Relaxed structures from a DFT study of interstitial O near the interface of Al2O3 on GaN(0001)

They can include metastable forms and reference structures, such as a clean host or a free molecule. Learned potentials proposed many of the starting structures, and made any amorphous part.

A periodic cell (Al52Ga75H4N75O80, net moment 2 μB), relaxed in r2SCAN:
286
Lattice="11.4785 0 0 -0.4415 11.47 0 -0.3313 -0.3754 23.6772" pbc="T T T"
N 7.862 5.492 0.043
N 0.793 10.084 0.03
N 8.739 2.452 0.108
N 2.528 3.998 0.092
N 10.953 4.782 0.102
N 4.751 6.258 0.148
N 6.538 0.171 0.228
N 0.336 1.684 0.185
N 1.686 7.059 0.243
N 6.965 8.549 0.151
N 3.905 9.363 0.172
N 10.046 7.827 0.291
N 9.151 10.881 0.289
Ga 5.154 1.48 0.662
Ga 2.158 2.187 0.695
Ga 10.475 3.011 0.748
Ga 7.354 3.733 0.661
Ga 4.314 4.47 0.741
Ga 2.544 10.62 0.725
Ga 8.3 0.729 0.841
Ga 1.219 5.241 0.783
Ga 9.581 5.998 0.786
Ga 6.553 6.745 0.757
Ga 3.487 7.57 0.792
Ga 0.344 8.356 0.818
Ga 5.667 9.824 0.808
Ga 10.966 11.332 0.782
Ga 8.685 9.076 0.878
N 5.187 1.444 2.662
N 2.115 2.204 2.672
N 10.507 2.976 2.71
N 7.398 3.73 2.671
N 4.311 4.494 2.711
N 1.23 5.267 2.734
N 9.618 6.016 2.746
N 6.532 6.789 2.725
N 3.442 7.565 2.741
N 2.544 10.624 2.701
N 10.958 11.378 2.733
N 8.29 0.694 2.774
N 0.36 8.333 2.761
N 8.728 9.092 2.806
N 5.651 9.858 2.753
Ga 3.435 0.937 3.334
Ga 0.357 1.701 3.349
Ga 5.644 3.218 3.324
Ga 2.552 3.979 3.349
Ga 7.846 5.501 3.347
Ga 4.766 6.276 3.348
Ga 6.51 0.187 3.357
Ga 8.733 2.488 3.357
Ga 10.947 4.751 3.376
Ga 1.679 7.046 3.38
Ga 10.065 7.803 3.377
Ga 6.959 8.57 3.392
Ga 3.873 9.358 3.357
Ga 0.801 10.115 3.391
Ga 9.185 10.887 3.386
N 6.521 0.19 5.31
N 3.427 0.946 5.299
N 0.354 1.704 5.312
N 8.748 2.479 5.317
N 5.646 3.233 5.29
N 2.544 3.993 5.312
N 10.95 4.756 5.333
N 7.855 5.525 5.303
N 4.763 6.298 5.306
N 1.67 7.05 5.333
N 10.07 7.814 5.331
N 6.971 8.595 5.338
N 3.87 9.365 5.314
N 0.79 10.115 5.339
N 9.192 10.89 5.338
Ga 5.188 1.457 5.944
Ga 7.412 3.747 5.942
Ga 4.315 4.51 5.926
Ga 6.534 6.803 5.943
Ga 3.436 7.577 5.948
Ga -0.081 -0.071 5.987
Ga 8.293 0.692 5.951
Ga 2.109 2.215 5.974
Ga 10.514 2.974 5.976
Ga 1.23 5.271 5.986
Ga 9.617 6.032 5.959
Ga 0.35 8.331 5.981
Ga 8.751 9.1 5.962
Ga 5.636 9.877 5.951
Ga 2.55 10.64 5.972
N -0.061 -0.074 7.942
N 8.301 0.683 7.901
N 5.181 1.462 7.89
N 2.107 2.224 7.935
N 10.529 2.966 7.935
N 7.425 3.751 7.888
N 4.316 4.526 7.87
N 9.618 6.031 7.906
N 6.55 6.823 7.885
N 3.435 7.588 7.896
N 0.357 8.328 7.931
N 8.775 9.102 7.909
N 5.637 9.89 7.896
N 2.544 10.647 7.921
N 1.227 5.277 7.952
Ga 6.522 0.21 8.547
Ga 8.748 2.465 8.539
Ga 5.647 3.248 8.499
Ga 4.779 6.313 8.495
Ga 6.989 8.625 8.509
Ga 3.871 9.375 8.548
Ga 3.428 0.952 8.594
Ga 0.365 1.691 8.638
Ga 2.575 4.001 8.568
Ga 10.92 4.763 8.588
Ga 7.855 5.537 8.556
Ga 1.686 7.07 8.582
Ga 10.077 7.797 8.583
Ga 0.801 10.097 8.613
Ga 9.205 10.893 8.565
N 5.646 3.276 10.414
N 4.796 6.341 10.412
N 7.002 8.681 10.433
N 6.502 0.254 10.485
N 3.4 0.965 10.545
N 8.75 2.468 10.471
N 2.601 4.019 10.53
N 10.892 4.766 10.548
N 7.828 5.547 10.506
N 1.709 7.066 10.547
N 10.08 7.767 10.525
N 3.859 9.396 10.486
N 9.231 10.907 10.501
N 0.367 1.676 10.629
N 0.813 10.049 10.566
Ga 7.402 3.74 11.059
Ga 4.392 4.576 11.08
Ga 1.225 5.274 11.068
Ga 6.53 6.884 11.079
Ga 3.495 7.603 11.11
Ga 8.787 9.13 11.083
Ga 5.645 9.931 11.065
Ga 8.29 0.686 11.168
Ga 5.17 1.538 11.156
Ga 10.481 2.96 11.153
Ga 2.543 10.648 11.219
Ga -0.06 -0.153 11.274
Ga 2.134 2.264 11.261
Ga 9.549 6.034 11.288
Ga 0.345 8.268 11.263
H 8.328 0.609 12.698
O 6.626 7.41 12.828
O 4.877 1.922 12.914
O 7.334 3.389 12.875
O 4.804 4.769 12.909
O 1.03 5.203 12.878
O 3.896 7.485 12.898
O 9.101 9.007 12.899
O 5.353 9.976 12.877
O 1.831 2.595 13.098
O 10.382 3.051 13.066
O 9.03 6.122 13.112
O 0.229 7.97 13.14
O -0.235 10.824 13.058
O 2.577 10.905 13.093
Al 5.611 3.3 13.749
Al 8.188 7.708 13.673
Al 0.456 3.741 13.815
Al 5.318 8.356 13.827
Al 8.728 2.905 13.888
Al 4.05 6.035 13.939
Al 4.187 10.857 13.925
Al 10.628 9.316 14.016
Al 0.821 6.546 14.129
Al 1.582 -0.176 14.301
Al 2.747 2.528 14.645
O 8.629 1.326 14.735
O -0.337 5.196 14.822
O 2.495 6.052 14.781
Al 9.3 5.722 14.918
O 6.957 8.635 14.86
O 5.484 0.461 15.014
O 4.126 3.619 15.009
O 5.128 6.856 15.041
O 4.224 9.395 14.971
O 0.34 0.91 15.105
O 9.491 7.593 15.071
O 2.956 0.854 15.249
O 6.643 2.965 15.231
O 8.979 3.987 15.212
O 0.71 9.832 15.214
O 9.445 10.24 15.185
Al 10.103 0.497 15.365
O 1.261 3.247 15.451
Al 6.995 1.157 15.586
O 7.514 5.895 15.701
O 0.591 7.43 15.723
Al 7.974 9.626 15.947
Al 6.52 7.312 16.137
Al 7.464 4.186 16.329
Al 4.462 0.84 16.5
Al 2.38 6.439 16.505
O 7.258 11.091 16.546
Al -0.212 4.859 16.579
Al 0.558 1.916 16.657
Al 4.377 3.97 16.746
Al 0.937 8.962 16.737
Al 4.052 9.126 16.671
O 10.284 1.29 16.911
O 9.77 5.801 16.951
Al 9.62 7.583 16.977
O 2.624 8.138 16.952
O 7.97 8.263 17.098
O 6.128 1.42 17.202
O 3.807 2.378 17.279
O 0.884 5.979 17.27
O 5.949 4.487 17.408
O 3.324 5.232 17.447
O 5.341 8.048 17.355
O 10.735 8.885 17.423
O 3.958 10.742 17.447
O -0.189 3.41 17.561
O 8.515 3.794 17.797
Al 7.146 0.364 18.074
O 1.499 1.367 18.101
Al 9.587 2.431 18.055
O 1.531 9.817 18.432
Al 9.077 5.346 18.705
O 8.469 1.183 18.799
Al 3.277 2.314 18.958
O 9.706 7.165 19.009
Al 5.066 7.669 19.063
Al 10.275 9.294 19.09
Al 1.522 -0.067 19.165
Al 5.892 4.629 19.223
O 5.901 10.781 19.238
O 2.103 3.667 19.321
Al 4.087 10.65 19.345
O -0.638 11 19.319
Al 0.289 3.419 19.426
Al 2.921 5.313 19.352
O 8.678 10.1 19.367
O 10.69 4.903 19.538
O 4.656 6.009 19.484
O 1.694 6.644 19.542
O 3.757 8.818 19.456
O 3.387 0.597 19.59
O 10.551 2.145 19.573
Al 1.935 8.451 19.615
Al 9.845 0.466 19.691
O 4.792 3.261 19.679
O 7.54 5.195 19.718
Al -0.179 6.64 19.817
O 6.496 8.079 19.943
Al 7.103 9.674 19.86
O 0.096 8.492 20.079
O 1.574 -0.287 21.129
O 0.544 3.578 21.339
O 3.045 5.098 21.306
O 3.984 10.633 21.329
O 9.305 0.604 21.43
O 6.714 2.057 21.361
Al 5.227 2.924 21.541
O 5.812 4.748 21.537
O 2.032 8.661 21.46
O 3.399 2.27 21.561
O 8.949 3.838 21.592
Al 7.605 5.12 21.637
O 10.8 6.317 21.575
O 7.226 9.748 21.638
Al 3.155 0.446 21.655
O 8.022 6.909 21.736
Al 0.467 9.582 21.737
O 4.831 7.638 21.758
O 10.02 9.253 21.759
Al 8.34 2.113 21.885
Al 2.236 3.624 21.879
Al 10.605 4.511 21.867
Al 4.478 5.886 21.941
Al 6.629 8.057 21.879
Al 3.661 9.003 21.977
Al 9.634 7.517 22.134
Al 8.752 10.457 22.143
H -0.011 1.29 22.84
H 6.239 -0.229 22.883
H 1.345 6.711 22.899
N 3.089 0.506 23.651
N 5.257 2.86 23.656

A periodic cell (Al52Ga75H4N75O80, charge -2), relaxed in r2SCAN:
286
Lattice="11.4785 0 0 -0.4415 11.47 0 -0.3313 -0.3754 23.6772" pbc="T T T"
N 7.856 5.493 0.043
N 0.779 10.091 0.038
N 8.737 2.457 0.122
N 2.51 3.968 0.147
N 10.954 4.78 0.081
N 6.527 0.177 0.232
N 0.325 1.677 0.194
N 4.766 6.272 0.194
N 6.957 8.552 0.152
N 3.897 9.366 0.177
N 1.684 7.059 0.256
N 10.035 7.828 0.303
N 9.127 10.884 0.292
Ga 5.143 1.487 0.666
Ga 2.146 2.172 0.721
Ga 10.476 3.016 0.749
Ga 7.345 3.737 0.665
Ga 2.536 10.621 0.727
Ga 8.288 0.737 0.849
Ga 4.298 4.482 0.751
Ga 1.212 5.237 0.788
Ga 9.581 5.989 0.777
Ga 6.554 6.748 0.77
Ga 3.486 7.57 0.804
Ga 0.34 8.354 0.816
Ga 5.659 9.826 0.81
Ga 10.946 11.33 0.785
Ga 8.673 9.077 0.883
N 5.18 1.447 2.667
N 2.106 2.196 2.693
N 10.503 2.978 2.713
N 7.392 3.733 2.676
N 4.305 4.497 2.725
N 1.222 5.27 2.742
N 9.615 6.014 2.742
N 6.534 6.793 2.739
N 2.538 10.626 2.705
N 10.947 11.378 2.736
N 8.283 0.697 2.781
N 3.436 7.569 2.754
N 0.354 8.335 2.762
N 8.721 9.094 2.81
N 5.646 9.861 2.756
Ga 3.43 0.936 3.344
Ga 5.637 3.222 3.329
Ga 6.502 0.191 3.361
Ga 0.347 1.7 3.357
Ga 8.727 2.493 3.358
Ga 2.544 3.981 3.352
Ga 10.942 4.753 3.381
Ga 7.843 5.503 3.35
Ga 4.763 6.28 3.352
Ga 1.673 7.049 3.384
Ga 10.06 7.803 3.374
Ga 6.954 8.574 3.399
Ga 3.866 9.362 3.362
Ga 0.793 10.117 3.392
Ga 9.176 10.888 3.39
N 6.519 0.19 5.313
N 3.426 0.946 5.306
N 0.35 1.702 5.317
N 8.745 2.48 5.318
N 5.645 3.233 5.296
N 2.541 3.994 5.316
N 10.947 4.757 5.337
N 7.854 5.525 5.306
N 4.762 6.3 5.312
N 1.668 7.052 5.337
N 10.068 7.814 5.329
N 6.969 8.596 5.343
N 3.868 9.366 5.317
N 0.787 10.116 5.341
N 9.189 10.89 5.341
Ga 5.188 1.457 5.947
Ga 7.412 3.747 5.944
Ga 4.314 4.51 5.926
Ga 6.536 6.802 5.945
Ga 3.436 7.578 5.949
Ga -0.083 -0.073 5.989
Ga 8.293 0.692 5.95
Ga 2.107 2.216 5.974
Ga 10.512 2.972 5.976
Ga 1.229 5.271 5.986
Ga 9.615 6.032 5.959
Ga 0.348 8.329 5.98
Ga 8.751 9.098 5.963
Ga 5.636 9.876 5.952
Ga 2.549 10.639 5.972
N -0.063 -0.072 7.944
N 8.302 0.684 7.9
N 5.18 1.463 7.892
N 2.105 2.228 7.935
N 10.526 2.967 7.933
N 7.425 3.753 7.891
N 4.315 4.528 7.871
N 9.616 6.033 7.905
N 6.553 6.824 7.888
N 3.437 7.591 7.898
N 0.355 8.329 7.932
N 8.775 9.102 7.91
N 5.639 9.889 7.896
N 2.544 10.649 7.92
N 1.225 5.279 7.953
Ga 6.522 0.211 8.539
Ga 8.746 2.466 8.538
Ga 5.645 3.252 8.493
Ga 4.781 6.317 8.49
Ga 6.989 8.627 8.509
Ga 3.871 9.382 8.545
Ga 3.423 0.957 8.589
Ga 0.361 1.696 8.633
Ga 2.573 4.006 8.566
Ga 10.915 4.764 8.579
Ga 7.856 5.539 8.559
Ga 1.686 7.074 8.579
Ga 10.074 7.798 8.581
Ga 0.801 10.101 8.606
Ga 9.203 10.893 8.563
N 5.649 3.274 10.409
N 4.806 6.343 10.408
N 7.007 8.682 10.434
N 6.509 0.251 10.475
N 3.398 0.97 10.542
N 8.752 2.467 10.471
N 2.602 4.025 10.534
N 10.889 4.761 10.532
N 7.837 5.545 10.515
N 1.715 7.068 10.548
N 10.08 7.763 10.524
N 3.864 9.406 10.485
N 9.231 10.904 10.501
N 0.367 1.683 10.626
N 0.817 10.055 10.559
Ga 5.179 1.528 11.133
Ga 7.405 3.735 11.056
Ga 4.401 4.577 11.068
Ga 1.219 5.274 11.06
Ga 6.542 6.884 11.079
Ga 3.507 7.609 11.093
Ga 8.793 9.124 11.088
Ga 5.653 9.932 11.059
Ga 8.294 0.682 11.163
Ga 10.482 2.962 11.153
Ga 0.348 8.271 11.244
Ga 2.546 10.652 11.215
Ga -0.056 -0.149 11.256
Ga 2.135 2.268 11.255
Ga 9.562 6.025 11.294
H 8.325 0.607 12.693
O 6.681 7.411 12.828
O 4.918 1.875 12.898
O 7.335 3.381 12.874
O 4.83 4.761 12.896
O 0.919 5.205 12.853
O 3.965 7.514 12.869
O 9.125 9.003 12.907
O 5.389 9.992 12.879
O -0.229 10.85 13.044
O 1.832 2.605 13.096
O 10.375 3.043 13.071
O 9.078 6.106 13.138
O 0.229 7.995 13.116
O 2.588 10.908 13.095
Al 5.615 3.27 13.733
Al 8.237 7.69 13.688
Al 0.444 3.742 13.832
Al 5.368 8.369 13.821
Al 8.725 2.907 13.89
Al 4.096 6.059 13.899
Al 4.205 10.863 13.918
Al 10.659 9.344 13.998
Al 0.796 6.567 14.107
Al 1.58 -0.161 14.3
Al 2.735 2.516 14.648
O 2.507 6.041 14.634
O 8.614 1.324 14.731
O -0.302 5.156 14.879
O 6.993 8.63 14.868
O 5.474 0.468 15.029
O 4.153 3.541 14.961
Al 9.36 5.7 14.964
O 5.18 6.859 15.007
O 4.255 9.396 14.966
O 0.323 0.928 15.085
O 9.524 7.569 15.097
O 6.64 2.969 15.244
O 8.963 3.984 15.216
O 0.695 9.846 15.187
O 9.453 10.241 15.181
O 2.942 0.848 15.259
Al 10.095 0.501 15.354
O 1.276 3.234 15.462
Al 6.987 1.159 15.596
O 0.694 7.317 15.735
O 7.561 5.907 15.791
Al 7.99 9.632 15.956
Al 6.528 7.316 16.152
Al 2.27 6.477 16.339
Al 7.48 4.181 16.358
Al 4.447 0.848 16.515
O 7.259 11.091 16.549
Al 0.934 8.886 16.645
Al 0.541 1.914 16.652
Al 4.452 3.955 16.669
Al -0.076 4.89 16.656
Al 4.056 9.124 16.668
O 10.265 1.272 16.906
O 2.632 8.137 16.936
O 9.886 5.802 16.993
Al 9.624 7.568 16.993
O 3.505 5.352 17.139
O 7.991 8.284 17.117
O 6.125 1.412 17.213
O 3.819 2.407 17.295
O 5.982 4.439 17.432
O 5.346 8.055 17.358
O 10.766 8.848 17.42
O 3.954 10.741 17.445
O 1.213 5.605 17.511
O -0.223 3.386 17.566
O 8.543 3.806 17.813
Al 7.146 0.358 18.084
O 1.462 1.361 18.081
Al 9.606 2.434 18.054
O 1.532 9.83 18.455
Al 9.087 5.333 18.734
O 8.467 1.189 18.8
Al 2.625 5.404 18.773
Al 3.376 2.37 19.016
O 9.701 7.152 19.032
Al 1.518 -0.049 19.15
Al 5.001 7.62 19.057
Al 10.287 9.318 19.07
Al 5.829 4.654 19.241
O 5.9 10.761 19.232
O 2.148 3.708 19.265
Al 4.075 10.65 19.342
O -0.651 11.016 19.307
Al 0.321 3.397 19.419
O 4.503 5.963 19.395
O 8.671 10.084 19.36
O 3.744 8.823 19.466
O 3.389 0.618 19.58
O 10.55 2.143 19.585
O 10.698 4.89 19.6
O 1.653 6.718 19.59
Al 1.913 8.495 19.641
Al 9.835 0.473 19.7
O 4.87 3.202 19.714
O 7.515 5.2 19.719
Al 7.092 9.622 19.827
Al -0.188 6.666 19.866
O 6.449 8.036 19.931
O 0.059 8.534 20.116
O 1.552 -0.256 21.13
O 0.556 3.536 21.331
O 3.97 10.645 21.329
O 9.284 0.601 21.435
O 6.707 2.057 21.416
O 5.782 4.783 21.527
O 2.01 8.708 21.478
O 3.384 2.28 21.557
Al 5.223 2.939 21.564
O 8.937 3.841 21.591
O 2.956 5.138 21.55
Al 7.585 5.124 21.632
O 10.788 6.331 21.602
O 7.205 9.726 21.611
Al 3.14 0.46 21.654
O 8.009 6.913 21.738
Al 0.441 9.61 21.745
Al 10.612 4.503 21.822
O 4.805 7.636 21.763
O 9.992 9.265 21.793
Al 8.337 2.12 21.903
Al 2.23 3.64 21.932
Al 6.6 8.042 21.876
Al 4.417 5.887 21.973
Al 3.649 9.011 21.979
Al 9.615 7.527 22.149
Al 8.713 10.454 22.145
H -0.006 1.289 22.849
H 6.227 -0.217 22.887
H 1.368 6.685 22.911
N 3.08 0.507 23.655
N 5.244 2.871 23.667

A periodic cell (Al52Ga75H4N75O80, charge -2), relaxed in r2SCAN:
286
Lattice="11.4785 0 0 -0.4415 11.47 0 -0.3313 -0.3754 23.6772" pbc="T T T"
N 3.454 0.923 0.007
N 5.635 3.259 0.023
N 8.771 2.476 0.105
N 2.538 4.032 0.07
N 10.965 4.82 0.108
N 7.894 5.522 0.059
N 7.005 8.572 0.145
N 3.929 9.381 0.146
N 0.819 10.13 0.068
N 6.562 0.191 0.222
N 0.36 1.717 0.194
N 4.774 6.284 0.199
N 1.703 7.089 0.244
N 10.077 7.859 0.278
N 9.183 10.91 0.277
Ga 5.187 1.508 0.678
Ga 2.184 2.228 0.694
Ga 10.502 3.041 0.748
Ga 7.388 3.763 0.675
Ga 4.327 4.483 0.74
Ga 2.586 10.649 0.722
Ga 8.323 0.75 0.829
Ga 1.242 5.267 0.773
Ga 9.602 6.034 0.791
Ga 6.583 6.77 0.766
Ga 3.504 7.601 0.795
Ga 0.37 8.389 0.818
Ga 5.687 9.837 0.785
Ga 10.991 11.371 0.796
Ga 8.715 9.103 0.87
N 5.204 1.456 2.675
N 2.126 2.223 2.675
N 10.518 2.994 2.71
N 7.417 3.746 2.684
N 4.319 4.503 2.717
N 1.241 5.283 2.73
N 6.547 6.802 2.733
N 3.45 7.579 2.745
N 5.664 9.868 2.739
N 2.561 10.638 2.702
N 10.969 11.398 2.741
N 8.303 0.709 2.764
N 9.63 6.036 2.751
N 0.37 8.348 2.762
N 8.741 9.107 2.8
Ga 6.523 0.194 3.348
Ga 3.445 0.952 3.329
Ga 0.368 1.722 3.348
Ga 5.656 3.233 3.323
Ga 2.56 3.997 3.35
Ga 4.774 6.287 3.341
Ga 8.745 2.502 3.357
Ga 10.958 4.769 3.372
Ga 7.858 5.516 3.352
Ga 1.688 7.059 3.377
Ga 10.076 7.82 3.378
Ga 6.969 8.583 3.383
Ga 3.885 9.37 3.351
Ga 0.814 10.13 3.383
Ga 9.194 10.902 3.378
N 6.524 0.184 5.302
N 3.425 0.945 5.295
N 0.352 1.709 5.309
N 8.749 2.481 5.317
N 5.648 3.233 5.291
N 2.544 3.995 5.314
N 10.95 4.758 5.33
N 7.853 5.523 5.309
N 4.763 6.294 5.303
N 1.669 7.047 5.332
N 10.066 7.812 5.331
N 6.968 8.59 5.329
N 3.869 9.358 5.306
N 0.789 10.114 5.332
N 9.19 10.89 5.326
Ga 8.294 0.69 5.937
Ga 5.191 1.452 5.93
Ga 7.411 3.743 5.945
Ga 4.318 4.506 5.922
Ga 6.531 6.798 5.942
Ga 3.438 7.569 5.942
Ga 8.744 9.1 5.946
Ga 5.634 9.869 5.936
Ga -0.084 -0.071 5.969
Ga 2.108 2.214 5.964
Ga 10.514 2.977 5.973
Ga 1.229 5.267 5.984
Ga 9.615 6.025 5.955
Ga 0.349 8.327 5.969
Ga 2.552 10.632 5.955
N -0.081 -0.081 7.921
N 8.292 0.674 7.883
N 5.171 1.443 7.876
N 2.091 2.211 7.926
N 10.516 2.966 7.935
N 7.408 3.734 7.896
N 4.307 4.508 7.87
N 9.601 6.009 7.905
N 6.53 6.805 7.891
N 3.424 7.562 7.892
N 0.337 8.311 7.921
N 8.747 9.096 7.889
N 5.616 9.867 7.878
N 2.532 10.62 7.903
N 1.213 5.259 7.956
Ga 6.514 0.183 8.511
Ga 8.738 2.449 8.533
Ga 5.627 3.225 8.495
Ga 4.759 6.29 8.506
Ga 10.039 7.789 8.543
Ga 6.963 8.614 8.496
Ga 3.853 9.348 8.54
Ga 9.186 10.882 8.544
Ga 3.41 0.928 8.555
Ga 0.341 1.681 8.619
Ga 2.566 3.985 8.559
Ga 10.906 4.755 8.599
Ga 7.835 5.522 8.556
Ga 1.671 7.055 8.567
Ga 0.778 10.092 8.576
N 6.499 0.201 10.437
N 5.617 3.22 10.42
N 4.763 6.294 10.435
N 6.96 8.658 10.42
N 3.374 0.917 10.499
N 8.744 2.441 10.465
N 2.592 3.985 10.527
N 7.795 5.517 10.518
N 1.673 7.037 10.538
N 10.01 7.755 10.475
N 3.827 9.339 10.48
N 0.768 10.038 10.524
N 9.201 10.885 10.477
N 0.332 1.656 10.607
N 10.879 4.759 10.585
Ga 7.382 3.693 11.042
Ga 5.16 1.444 11.079
Ga 4.388 4.525 11.113
Ga 1.229 5.238 11.06
Ga 6.497 6.868 11.069
Ga 3.458 7.553 11.137
Ga 0.283 8.26 11.147
Ga 8.739 9.117 11.056
Ga 5.606 9.905 11.068
Ga 8.267 0.654 11.157
Ga 2.11 2.209 11.2
Ga 10.463 2.938 11.175
Ga 2.509 10.598 11.179
Ga -0.096 -0.173 11.252
Ga 9.51 6.037 11.277
H 8.285 0.542 12.684
O 7.314 3.261 12.829
O 6.534 7.431 12.812
O 4.943 1.582 12.885
O 1.156 5.16 12.919
O 3.809 7.366 12.941
O 8.984 9.014 12.89
O 5.241 10.013 12.865
O 1.823 2.512 13.032
O 4.839 4.609 12.964
O -0.006 7.919 12.968
O -0.341 10.817 13.047
O 2.478 10.826 13.027
O 10.391 3.054 13.099
O 8.996 6.161 13.129
Al 5.608 3.038 13.734
Al 8.084 7.712 13.657
Al 0.502 3.688 13.833
Al 5.197 8.447 13.831
Al 8.679 2.892 13.929
Al 0.6 6.544 13.886
Al 4.097 11.055 13.921
Al 4.222 5.967 13.986
Al 10.495 9.284 13.977
Al 1.091 11.1 14.283
Al 2.735 2.294 14.554
O 8.683 1.292 14.73
O -0.313 5.233 14.85
O 6.986 8.706 14.841
Al 9.297 5.755 14.936
O 4.259 3.044 14.971
O 5.176 7.02 15
O 4.129 9.485 14.96
O 5.573 0.446 15.073
O 3.041 0.621 15.13
O 1.61 7.22 15.064
O 9.655 7.615 15.097
O 0.56 9.591 15.065
O 0.438 0.777 15.214
O 6.778 2.915 15.161
O 8.954 4.046 15.181
O 9.416 10.268 15.205
O 3.316 5.306 15.326
Al 10.167 0.511 15.37
O 1.334 3.127 15.377
Al 7.06 1.147 15.637
O 7.506 5.983 15.656
Al 7.949 9.696 15.955
Al 6.506 7.405 16.127
Al 7.402 4.231 16.258
Al 0.896 8.374 16.308
Al 4.503 0.944 16.494
Al 4.106 4.095 16.522
Al 2.449 6.38 16.499
O 7.256 11.129 16.624
Al 0.593 1.982 16.688
Al -0.175 5.073 16.669
Al 3.973 9.205 16.666
O 10.287 1.466 16.846
O 9.7 5.81 16.941
Al 9.584 7.596 17.05
O 2.561 8.202 17.093
O 7.964 8.315 17.082
O 6.139 1.51 17.23
O 5.81 4.538 17.222
O 0.749 6.428 17.168
O 3.732 2.447 17.274
O 5.302 8.11 17.349
O 10.879 8.8 17.332
O 3.952 10.819 17.448
O 0.003 3.568 17.532
O 3.132 5.182 17.685
O 8.445 3.814 17.759
Al 7.041 0.38 18.137
Al 9.477 2.439 18.05
O 1.453 1.459 18.174
Al 9.046 5.352 18.701
O 8.446 1.158 18.794
Al 3.377 2.432 18.989
Al 5.866 4.643 19.043
O 9.672 7.178 18.961
Al 10.38 9.359 18.977
O 1.988 10.09 19.022
Al 5.122 7.672 19.069
O -0.573 11.049 19.248
Al 1.573 0.108 19.326
O 8.741 10.103 19.328
Al 3.811 10.606 19.334
O 5.838 10.751 19.263
Al 0.311 3.432 19.401
O 10.514 2.195 19.501
O 10.68 4.93 19.486
Al 2.936 5.354 19.468
O 4.718 6.011 19.476
O 2.148 3.653 19.559
O 1.683 6.632 19.623
O 3.828 8.698 19.636
Al 9.868 0.471 19.655
O 3.411 0.799 19.703
O 4.871 3.303 19.688
O 7.493 5.195 19.672
Al 1.973 8.44 19.682
Al -0.171 6.671 19.755
Al 7.127 9.704 19.826
O 6.567 8.086 19.928
O 0.122 8.513 19.957
O 1.512 -0.103 21.269
O 3.905 10.658 21.334
O 9.356 0.628 21.404
O 6.749 2.072 21.377
O 0.503 3.587 21.356
O 3.08 5.177 21.369
O 10.811 6.344 21.531
O 1.981 8.67 21.534
Al 5.279 2.972 21.568
O 8.956 3.874 21.575
O 5.837 4.767 21.639
Al 7.603 5.14 21.623
O 7.296 9.763 21.611
Al 3.188 0.542 21.692
O 3.492 2.36 21.669
O 8.065 6.918 21.721
Al 2.244 3.661 21.812
O 4.896 7.645 21.803
O 10.1 9.289 21.758
Al 0.506 9.69 21.791
Al 8.374 2.137 21.885
Al 10.607 4.552 21.88
Al 6.676 8.078 21.862
Al 3.668 8.998 21.917
Al 4.53 5.911 22.008
Al 9.675 7.548 22.118
Al 8.809 10.481 22.13
H 0.03 1.312 22.849
H 6.254 -0.195 22.876
H 1.37 6.754 22.9
